Computed values

Pd by DFT (r2SCAN) => net spin moment 0.42 μB/atom